{"formula": "slab model of the orthorhombic Pca21 ZrO2 (111) surface (free-standing, 5 cation layers)", "case": "polar axis c, with 1 HF taken up on each face per 46 Å² cell", "xc": "r²SCAN on r²SCAN+rVV10 geometries", "remark": "not checked against measurements; it may have no barrier to the lower form; sensitive to the arrangement of H; only metastable", "vacuum level difference between the polar faces (positive minus negative) [eV]": -1.29}
{"formula": "slab model of the orthorhombic Pca21 HfO2 (101) surface (free-standing, 5 cation layers)", "case": "polar axis c, bare", "xc": "LDA on r²SCAN+rVV10 geometries", "remark": "not checked against measurements; it may have no barrier to the lower form; only metastable", "vacuum level difference between the polar faces (positive minus negative) [eV]": -1.48}
{"formula": "freestanding (0001)-oriented film of wurtzite ZnO (P63mc, 6 cation layers thick)", "case": "2×2 cell, with 4 × (OH⁻ added on the positive face and H⁺ added on the negative face) per 36 Å² cell", "xc": "PBEsol on r²SCAN+rVV10 geometries", "remark": "not checked against measurements; unsure, as the film's gap is nearly or fully closed in r2SCAN+rVV10; without spin, though a triplet is lower in r2SCAN+rVV10; some molecules are loosely bound and turn easily; sensitive to the arrangement of H", "vacuum level difference between the polar faces (positive minus negative) [eV]": -0.17}
{"formula": "slab model of the orthorhombic Pca21 Hf0.5Zr0.5O2 (011) surface (free-standing, 8 cation layers)", "case": "polar axis c, Hf and Zr in alternate planes, 1×2 cell, with 1 × (OH⁻ added on the positive face and H⁺ added on the negative face) per 75 Å² cell", "xc": "r²SCAN+rVV10", "remark": "not checked against measurements; sensitive to the arrangement of H", "vacuum level difference between the polar faces (positive minus negative) [eV]": -0.11}